DFT results

Calculations on RaAuSeF (space group P4/nmm, tetragonal) (biaxially strained by -1% in the (110) plane) with HSE06 yield a calculated smallest direct gap of 1.072 eV, an energy difference ΔE with respect to the unstrained lattice of 0.783 meV atom⁻¹ and a mean in-plane stress σ_∥ (positive = tensile) of -0.533 GPa.

Calculations on NaAuSe (space group F-43m, cubic) with PET-OMAD-S+D3(BJ) (machine-learned potential) yield a bulk modulus of 58 GPa.

With r2SCAN, we obtain for BaMgIn3 (space group I-4m2, tetragonal) (biaxially strained by -1% in the (001) plane) a perpendicular strain ε_⊥ along the (001) normal of 0.615 %.

With HISS, we obtain for Ti3Sn (space group Pm-3m, cubic) a calculated E_gap of 0.00 eV.

Calculations on Sr3TiAl2O9 (space group P-3m1, trigonal) with HSE06 yield an elastic modulus C33 of 318.4 GPa, an elastic modulus C44 of 95.29 GPa, a Hill-averaged Poisson ratio of 0.261, a polycrystalline longitudinal elastic wave velocity v_l of 7.797 km/s, a transverse acoustic velocity v_T in polycrystalline form of 4.433 km/s and a Debye temperature from elastic constants of 655.5 K.

With r2SCAN+D3(BJ), we obtain for As2Sb2S3Te3 (space group R-3m) a lowest q = 0 optical phonon frequency ν_opt (minus sign if imaginary) of -146.2 cm^-1.

Calculations on CaZn4Te5 (space group I-4m2, tetragonal) with LDA (remark: without LO-TO splitting) yield a maximum zone-center phonon frequency (no LO-TO splitting) of 255 cm^-1.

Calculations on LaLuP2 (space group P4/mmm) with PBEsol yield a basal-plane resistivity scaling figure of merit (ρ_0λ) of 125.3 10⁻¹⁶ Ω m², a ρ_0λ along c of 73.10 10⁻¹⁶ Ω m², a Hill-averaged Poisson ratio of 0.231, a polycrystalline longitudinal elastic wave velocity v_l of 4.844 km/s, a transverse acoustic velocity v_T in polycrystalline form of 2.863 km/s and a Debye temperature from elastic constants of 329.0 K.

With r2SCAN+D3(BJ), we obtain for Sc2SnS4 (space group R-3m, rhombohedral) an enthalpy of formation of -1.11 eV per atom.

Calculations on NbPt2 (space group Immm, orthorhombic) with HSE06 (remark: without LO-TO splitting) yield a maximum zone-center phonon frequency (no LO-TO splitting) of 200 cm^-1.

Calculations on Ta2CrIr (space group P4/mmm, tetragonal) (biaxially strained by -3.6% in the (001) plane) with BLYP (remark: without LO-TO splitting) yield a maximum zone-center phonon frequency (no LO-TO splitting) of 260 cm^-1.

With rVV10, we obtain for MgZnPb2Br8 (space group C2/m, monoclinic) a V/N of 30.9 Å3/atom.